TiNbAl6 [P4/mmm] by DFT-r2SCAN -> formation energy -0.45 eV/atom
platinum digermanide (PtGe2) [Pnnm] by DFT-r2SCAN -> formation energy -0.32 eV/atom
AgMg2GaTe4 [I-42m] by r²SCAN+rVV10 -> formation energy -0.65 eV/atom
barium lutetium tantalate (Ba2LuTaO6) [Fm-3m] by DFT-HSE06 -> formation energy -3.29 eV/atom
AgZn7In16O32 [P-43m] by r²SCANh -> formation energy -1.69 eV/atom
YCoW2O8 [P-1] by r²SCAN+U -> formation energy -2.47 eV/atom
Cu2CdSnTe3S [Cm] by r²SCAN+rVV10 -> formation energy -0.29 eV/atom
Cu3Mo2O8(OH)2 [P-1] by r²SCAN+U -> formation energy -1.40 eV/atom
La2N [R-3m] by r²SCAN+rVV10 -> formation energy -1.05 eV/atom
BaHgPb [C2/m] by r²SCAN+rVV10 -> formation energy -0.65 eV/atom
CaCd7Zn8Te12Se4 [P1], no spin by HSEsol -> formation energy -0.66 eV/atom
RuTeSe [P213] by r²SCAN+rVV10 -> formation energy -0.47 eV/atom